orthorhombic CaO2 (calcium peroxide) (Immm); RPA@r2SCAN; E_form -2.20 eV per atom; vs measured: CaO2 (I4/mmm): formation enthalpy = -659.4 kJ/mol, or -2.278 eV/atom (298 K)